HfCp2Me2 adsorbed on Si(100)-(2×1), with one OH and one H on each dimer, and every OH on the same side of the row, coverage 0.85 per nm², intact; r2SCAN+rVV10 (remark: not checked against measurements); adsorption energy E<sub>ads</sub> (negative = exothermic): -0.77 eV